First-principles data

[GGA-PBE] ZnCu₂Ni [P4/mmm]: shear modulus of elasticity = 62 GPa, E-modulus = 164 GPa
[GGA-PBE] V₄La₃O₁₂ [Im-3]: shear modulus of elasticity = 93 GPa, E-modulus = 238 GPa
[r²SCAN] PtMgF₆ [R-3]: shear modulus of elasticity = 30 GPa, E-modulus = 71 GPa
[r²SCAN] Al₂ScLu [Fm-3m]: shear modulus of elasticity = 47 GPa, E-modulus = 118 GPa
[r²SCAN] FeVLiSi [F-43m]: shear modulus of elasticity = 124 GPa, E-modulus = 305 GPa
[r²SCAN] ZrLaAs [I4/mmm], NM calculation: shear modulus of elasticity = 33 GPa, E-modulus = 86 GPa
[r²SCAN] ZrMgSi [P4/nmm]: shear modulus of elasticity = 65.6 GPa, E-modulus = 162 GPa
[r²SCAN] Fe₂Mn₂N [P4/mmm]: shear modulus of elasticity = 99 GPa, E-modulus = 249 GPa
[r2SCAN+rVV10] AlSbO₃ [P-31c]: shear modulus of elasticity = 35 GPa, E-modulus = 86 GPa
[r²SCAN] TaRbO₃ [P4mm]: shear modulus of elasticity = 35 GPa, E-modulus = 89 GPa
[r²SCAN] Y2Ni2Al [Immm]: shear modulus of elasticity = 38 GPa, E-modulus = 100 GPa
[r²SCAN] MoAl5B3C [P3m1]: shear modulus of elasticity = 93 GPa, E-modulus = 227 GPa
[r2SCAN+rVV10] Rb3CuAu2S3 [P21/m]: shear modulus of elasticity = 5.5 GPa, E-modulus = 14.6 GPa
[r²SCAN] RuNiMgGe [F-43m]: shear modulus of elasticity = 64 GPa, E-modulus = 171 GPa
[GGA-PBE] VTiO₂ [R-3m]: shear modulus of elasticity = 65 GPa, E-modulus = 174 GPa
[GGA-PBE] Sc₅B₆C₆ [P-31m]: shear modulus of elasticity = 191 GPa, E-modulus = 441 GPa